{"compound": "CaSb2O4", "space_group": "C2/m", "system": "freestanding sheet, number of layers: 1", "method": "DFT (LDA)", "remark": "doubtful", "electron effective mass [electron masses]": 1.11}
{"compound": "Mg4Zn3CdTe8", "space_group": "C2", "method": "DFT-HSE06", "electron effective mass [electron masses]": 0.15}
{"compound": "Ga2SeS", "space_group": "Pm", "method": "rVV10", "electron effective mass [electron masses]": 0.12}
{"compound": "Mo2O2Br3Cl5", "space_group": "P1", "method": "r2SCAN+rVV10", "electron effective mass [electron masses]": 1.41}
{"compound": "InBiS", "space_group": "C2/m", "system": "freestanding sheet, number of layers: 1", "method": "r2SCAN+D3(BJ)", "electron effective mass [electron masses]": 0.23}
{"compound": "SrBe2P2", "space_group": "I4/mmm", "method": "DFT (LDA)", "electron effective mass [electron masses]": 0.39}
{"compound": "LiLuSTe", "space_group": "P3m1", "method": "DFT-HSE06", "electron effective mass [electron masses]": 0.64}
{"compound": "Pb5S2I6", "space_group": "C2/m", "system": "freestanding sheet, number of layers: 1", "method": "rVV10", "electron effective mass [electron masses]": 0.31}
{"compound": "Sn4Hg2Se2STe3", "space_group": "Pm", "method": "DFT-PBEsol", "electron effective mass [electron masses]": 0.16}
{"compound": "Cu2HgGeS3Te", "space_group": "Cm", "method": "r2SCAN+SOC", "remark": "doubtful: the gap is so narrow that the bands may be inverted", "electron effective mass [electron masses]": 0.09}
{"compound": "Cr2Ga2Se3S3", "space_group": "Cm", "method": "rev-vdW-DF2", "remark": "doubtful", "electron effective mass [electron masses]": 0.81}
{"compound": "In2SeS", "space_group": "Pmn2_1", "method": "r2SCAN+D4", "remark": "doubtful: it relaxed to a cell whose proportions differ from the given one's by over 8%", "electron effective mass [electron masses]": 0.27}